compound; symmetry; system; theory; remark; maximum spin magnetic moment on a single atom [μ_B]
AlNbO4; F-43m; P substituting for O, 1 in 16; LAK; doubtful: differences from other cells or methods may come from unequal k-meshes, smearings or other settings; 0.359
LaCr2Si2C; P4/mmm; neutral O interstitial defect (O(i)), 24-atom supercell; r²SCAN; doubtful; 1.640